Computed values

Cs2 O4 W1 [#5] by r2SCAN+rVV10 -> density 5.34 g/cm³, cohesive energy 5.44 eV/atom
C1 Cr2 Pr1 Si2 [#123] by PBE (remark: 4f moments left out) -> magnetic moment 0.26 μB/atom